Calculated properties

amorphous In-Ga-Zn oxide (In:Ga:Zn = 1:3:2), O atom (bonded to 1 In, 1 Ga and 1 Zn; 2.92 Å from the defect) at interstitial H (charge -1; as H on metal; nearest metals Zn at 1.7 Å, Zn at 1.7 Å, Zn at 2.4 Å, Zn at 3.1 Å and In at 3.1 Å) by LAK on r²SCAN geometries (remark: such values missed their lab check; a learned potential made the glass; usually not the lowest form at this charge) => ¹⁷O quadrupole coupling constant (C_Q) 3.73 MHz
a-InGaZnO4 at a low density of 5.53 g/cm³, Ga atom (bonded to 4 O; 3.09 Å from the defect) at an O vacancy holding one H (charge -1; as H on metal; the missing O was bonded to 2 In, 1 Ga and 1 Zn; nearest metals Zn at 1.6 Å, In at 2.0 Å, In at 2.7 Å, Ga at 3.3 Å and Zn at 3.4 Å) by r2SCAN (remark: such values missed their lab check; a learned potential made the glass; metals trap two of the electrons, and in HSE06 such forms are almost never as stable as charge +1; includes a lasting rearrangement of the glass) => ⁷¹Ga quadrupolar coupling constant C_Q 18.2 MHz, asymmetry parameter of the nuclear quadrupole interaction 0.64